DFT results

SevenNet-0 (machine-learned potential) run on AuBiBr₄ (#65) (remark: doubtful: it includes the strain energy of another functional's geometry) finished: E_f = -0.58 eV atom⁻¹
PBE run on Ba3TaTi2O9 (P4/mmm) finished: E_f = -3.05 eV atom⁻¹
PBE run on Zn₄Sn₂SiGeO₁₂ (#146), at 5 GPa finished: hole effective mass mh* harmonically averaged over directions = 2.623 m_0
PET-OMat-S (machine-learned potential) run on Pt2P (Fm-3m) finished: V/N = 15.9 Å^3/atom